Computed values

[rev-vdW-DF2] amorphous SiO2 surface model (OH coverage = 4.1 nm⁻²), band of the Hf-N stretch of N bonded to two C and Hf (mixed with the skeletal bend at N bonded to two C and Hf; one mode per cell) at the reacting site after the step O-H* + O-Hf(C5H5)(NMe2)2* → (O)2Hf(C5H5)(NMe2)* + HNMe2 (earlier: HfCp(NMe2)3 binds at O-H and loses NMe2 as HNMe2), in-plane cell area of 1.5 nm² (remark: such values missed their lab check in r2SCAN+rVV10; one small patch, and a learned potential made the glass; the product may have lower forms; less sure, as it couples to atoms that were held): ν̃_harm = 502 cm⁻¹